CaAuBi [F-43m, no. 216], Lu substitutional on Ca (Lu_Ca), 1 out of 8 by HSE12s -> DOS near EF (about ±0.4 eV) 0.197 states/eV per atom
ZrSnS3Se [Pmn21, no. 31], two-dimensional crystal, 3-layer stack by HSE06+D3 (remark: doubtful) -> E_vac − E_CBM 5.97 eV